W substituting for Ru at the Σ5 (310)[001] symmetric tilt grain boundary in RuAl with the CsCl structure (one solute per 0.84 nm² of boundary area) was studied in RPBE (remark: not checked against measurements), where its ΔE_seg for the lowest-energy segregation site, bulk RuAl substitutional reference (negative = attractive) equals -1.17 eV.